DFT results

tetragonal Ba3In2O6 (I4/mmm) by DFT (PBEsol) → ε(0) 29
monoclinic RbKPdBr2Cl2 (P2/m) by PET-MAD-S 1.6 (machine-learned potential) → volume 33 A^3/atom
trigonal ZrSn2O6 (P-31m) by LDA+U → elastic modulus C13 149.0 GPa, elastic modulus C33 212.4 GPa, elastic modulus C44 130.5 GPa, Poisson's ratio νH in the Hill approximation 0.294, longitudinal acoustic velocity (polycrystalline average) 7.008 km s⁻¹, transverse sound velocity vt of the polycrystalline aggregate 3.783 km s⁻¹
monoclinic ordered GaTe0.25Se0.5S0.25 (Cm) by r²SCAN+rVV10 → CBM effective mass 0.19 mₑ
CaPtSiGe2 (I4mm) by DFT (PBEsol) → ΔHf -0.6 eV per atom
cubic Mo6AlGe (Pm-3) by hybrid DFT (HSE06) → longitudinal acoustic velocity (polycrystalline average) 6.858 km s⁻¹, transverse sound velocity vt of the polycrystalline aggregate 3.862 km s⁻¹, θD^el 520.3 K
rhombohedral CaCdRuZn3 (R3m) by r²SCAN+D3(BJ) (remark: doubtful: the cell and its end members may not have kept one structure) → alloy formation enthalpy from the R-3m parent compounds Ca2RuZn3 and Cd2RuZn3 -75.14 meV atom⁻¹
monoclinic In2GaAsPSb (Cm), +1.12% shear strain between [100] and [010] by DFT (PBEsol) → calculated bandgap 0.0 eV